[PET-OMat-S (machine-learned potential)] LiNiP (P4/nmm), (100) surface, 3.7 Å film: E_surf = 0.85 J/m²
[DFT (PBEsol)] NbCo₃ (P6₃/mmc) (remark: doubtful: it includes the strain energy of another functional's geometry): formation enthalpy = -0.15 eV/atom [measured: NbCo3 (phase not stated): formation enthalpy = -14.1 kcal/mol (298 K)]
[hybrid DFT (HSE06)] Li₂CdMn₃O₈ (R3̄m): calculated maximum gap around the Fermi energy = 2.897 eV, calculated highest occupied to lowest unoccupied eigenvalue gap = 2.897 eV, largest local magnetic moment (spin contribution) = 2.707 μ_B
[PET-OMat-S (machine-learned potential)] Fe₄TeS₇ (R3): transverse elastic wave velocity in the polycrystal = 4.576 km s⁻¹, θD^el = 622.4 K
[PBE+D3(BJ)] InTe (P6₃/mmc), As_Te center, 1 out of 16 (remark: doubtful): substitution energy E_sub = 0.84 eV
[optB86b-vdW] TaMo₃Se₈, Bi_Mo center (site 2 of 3) in a sheet, 1 out of 9: work function φ = 5.42 eV
[HSE06@PBE] lonsdaleite (C) (P6₃/mmc), (0001) face, hydrogen-terminated film, 10.4 Å thick: ionization potential = 3.81 eV
[DFT (PBE)] BaBi₂O₄, 2D sheet: formation enthalpy = -1.69 eV/atom